At the rev-vdW-DF2 level, CH2C(O)CHCHCHCH on the (111) surface of rhodium shows a nearest surface Rh distance from adsorbate C of 2.04 Å, a nearest surface Rh distance from adsorbate O of 2.09 Å, a r_max(C–C), adsorbate-internal bonds of 1.47 Å and a C–O bond length in the adsorbate of 1.33 Å.